Compound, Space group, Case, Theory, Remark, Result
LaIr2B2N, I4/mmm, "P substituting for N, 1 in 5", BEEF-vdW, -, mean density of states in a window of roughly ±0.4 eV centred on EF 0.165 states/eV per atom
HfW3Mo4N8, "Pm, No. 6", "N-site Se (Se(N)) (site 2 of 8), 1 in 16", r2SCAN meta-GGA, -, "unit cell dimension a 5.080 Å; unit-cell parameter b 2.954 Å; lattice constant c 11.46 Å; doped-site bond distance d_avg, averaged over the 6 nearest neighbours 2.444 Å; lattice volume change on a per-atom basis 4.453 %"
WMo4Ge10, Fmmm, "Bi substituting for Ge (next to 5 Ge, 2 Mo and 3 W), 1 in 30", r2SCAN+SOC, -, mean density of states in a window of roughly ±0.4 eV centred on EF 0.224 states/eV per atom
Sr6InAl, I4/mmm, "(100) surface, 14.3 Å film", rMS-RPBEl, doubtful, mean density of states in a window of roughly ±0.2 eV centred on EF 0.769 states/eV per atom
Ca5Sn2Sb, "I4/mcm, No. 140", "neutral N interstitial defect (N(i)), 32-atom cell", r2SCAN meta-GGA, -, maximum host-atom displacement 0.299 Å
Hf2Au3Cu, -, "(110)-oriented film, about 7 Å thick", HSE06 hybrid DFT, -, work function 4.45 eV
Ca4RhAg3, "R-3m, No. 166", "(10-10) face, 4.4 Å film", r2SCAN meta-GGA, doubtful, mean density of states in a window of roughly ±0.2 eV centred on EF 0.542 states/eV per atom
Bi2O2Te, "I4/mmm, No. 139", "Bi-site Pd (Pd(Bi)), 1 in 10", r2SCAN meta-GGA, -, mean density of states in a window of roughly ±0.4 eV centred on EF 0.219 states/eV per atom
Rb2PdAgF6, "I4/mmm, No. 139", -, HSE03, "doubtful: a missing or small moment may come from starting with too little spin, or none", mean density of states in a window of roughly ±0.4 eV centred on EF 0.227 states/eV per atom
Cs2PbCl2At2, I4/mmm, "(100) surface, 11.3 Å film", DFT-LDA, -, IP 5.46 eV
MgZrN2, Pnma, "Al substituting for Mg, 1 in 8", HSE06 hybrid DFT, -, calculated maximum gap around the Fermi energy 2.168 eV; calculated HOMO-LUMO gap 0.000 eV
Y2HfPt3Si4, P-4m2, "neutral Y vacancy, 30-atom cell", r2SCAN+SOC, -, mean density of states in a window of roughly ±0.4 eV centred on EF 0.373 states/eV per atom
Au3AgIn5, "I-4m2, No. 119", "(1 0 0) face, 4.6 Å film", HSE06 hybrid DFT, -, mean density of states in a window of roughly ±0.2 eV centred on EF 0.302 states/eV per atom
MgY4In3, "I4/mmm, No. 139", "(1 0 0) face, 5.2 Å film", r2SCAN meta-GGA, -, surface energy γ 1.03 J m⁻²
Mg2Y2Cu, "Ibam, No. 72", "(1 1 0) face, 11.5 Å film", HSE12, -, work function 3.37 eV
scheelite-type RbO4I, -, "(0 0 1) face, 6.5 Å film", HSE06 hybrid DFT, -, surface energy γ 0.13 J m⁻²
TaNb4Ga3, I4/mcm, "(101) surface, 9.1 Å film", r2SCAN meta-GGA, "doubtful: the average over energy may be far from the value at the Fermi level itself, and can even change the other way", mean density of states in a window of roughly ±0.2 eV centred on EF 0.817 states/eV per atom
SiSn, "I2_13, No. 199", "(0 0 1) face, 3.6 Å film, hydrogen-capped", HSE06 hybrid DFT, doubtful: it includes the strain energy of another functional's geometry, E_surf with the bulk solid and H2 molecules as reference states 0.017 J m⁻²
MgAl2Se2S2, "C2, No. 5", -, HSE06 hybrid DFT, -, mean separation ⟨d⟩ between selenium and its 3 closest neighbors 2.458 Å; mean separation ⟨d⟩ between sulfur and its 3 closest neighbors 2.329 Å
Ta3NbN4, "Imm2, No. 44", -, DFT (PBEsol), -, mean density of states in a window of roughly ±0.2 eV centred on EF 0.049 states/eV per atom
Zr2Pt4S6AsSe5, P3m1, middle pair, r2SCAN+D3(BJ), -, unit cell dimension a 7.361 Å; lattice constant c 15.91 Å; shortest As–As distance 4.897 Å
ScInS2, "R-3m, No. 166", "(11-20) face, 7.4 Å film", LDA (VWN), doubtful: it includes the strain energy of another functional's geometry, surface energy γ 0.74 J m⁻²
W4Ir5Zn, "P4/mmm, No. 123", -, BEEF-vdW, doubtful: it includes the strain energy of another functional's geometry, formation energy per atom -0.27 eV per atom
TiSnS3Se, -, "neutral Se vacancy (next to 2 Sn and 1 Ti) in a sheet, 36-atom cell", r2SCAN+rVV10, doubtful, E_vac − E_CBM 5.46 eV